Simulation summary

## orthorhombic Tl₂PbSb (131) (Pbcm)
r²SCAN+rVV10 results
work function: 3.9 eV

## orthorhombic CaTi₂O₄ (130) (Cmcm)
r²SCAN results
work function: 1.6 eV

## Mg3In2Ge3 (Pnma), (100) surface, another cut
PBEsol results
work function: 4.3 eV

## half-Heusler TiPdSb (110)
r²SCAN+rVV10 results
work function: 4.5 eV

## MAX-phase V₂GaC (101̄0)
r²SCAN results
work function: 4.3 eV

## rhombohedral Zr₄O (21̄1̄3) (R3̄)
r²SCAN results
work function: 3.6 eV

## BaCdSb2 (Pnma), (410) surface
r²SCAN+rVV10 results
work function: 3.7 eV

## Sc3N2 (C2/m), (11-2) surface
r²SCAN results
work function: 2.5 eV

## tetragonal WCr₂ (114) (I4/mmm), NM calculation
r²SCAN results
work function: 4.1 eV

## orthorhombic Ba₃Pt₄As₄ (114) (Immm)
r²SCAN results
work function: 3.5 eV

## monoclinic Cu₁₁In₉ (110) (P2/m)
r²SCAN results
work function: 4.3 eV

## orthorhombic Nb₃Ni₃Ga₂ (011) (Cmcm), NM calculation
r²SCAN results
work function: 4.5 eV

## orthorhombic HfMoN₂ (103) (Pnma)
r²SCAN results
work function: 3.8 eV

## orthorhombic V₁₂Ga₃Ge (112) (Pmmm)
r²SCAN results
work function: 3.9 eV

## orthorhombic Ti₂Ge₃ (110) (Cmce)
r²SCAN results
work function: 4.5 eV

## orthorhombic Y₂NiIn₂Sn₄ (151) (Cmmm), NM calculation
r²SCAN results
work function: 4.0 eV

## tetragonal Ti₂N₂F (001) (I4/mmm)
r²SCAN results
work function: 6.0 eV

## Hf4Re3Al (Pmmm), (111) surface
r²SCAN results
work function: 4.0 eV

## tetragonal NbPd₂Pt (114) (I4/mmm)
r²SCAN results
work function: 4.6 eV

## tetragonal Tc₂Ge (110) (I4/mmm)
r²SCAN results
work function: 4.4 eV

## hexagonal Nb₅N₆ (0001) (P6₃/mcm)
r²SCAN results
work function: 3.3 eV

## hexagonal Ta₅Ge₃B (101̄0) (P6₃/mcm)
r²SCAN+rVV10 results
work function: 4.7 eV

## V (Im-3m), (100) surface
PBEsol results
work function: 3.9 eV
experiment: V (Im-3m): work function 4.44 eV (contact potential)

## tetragonal Li₄LaPd₂ (110) (P4₂/mnm)
r²SCAN results
work function: 2.8 eV

## hexagonal ZnHf₄N₃ (101̄0) (P6₃/mmc)
r²SCAN results
work function: 3.1 eV

## tetragonal Re₂Al (107) (I4/mmm)
RPBE results
work function: 4.2 eV

## hexagonal Ta₄Cu₃ (101̄2) (P6/mmm)
r²SCAN results
work function: 4.2 eV

## Sc4Ni3Ru (P4/mmm), (104) surface, no spin
r²SCAN results
work function: 3.8 eV

## DyCoB (P4/nmm), (001) surface, no spin
r²SCAN+rVV10 results
work function: 3.4 eV

## tetragonal Ce₄Pd₃Sb₈ (114) (P4̄m2)
r²SCAN results
work function: 4.1 eV

## orthorhombic Y₂Ni₂Cu (001) (Immm), NM calculation
r²SCAN results
work function: 2.7 eV

## orthorhombic Ba₂MgCu₂ (011) (Immm)
r²SCAN results
work function: 2.0 eV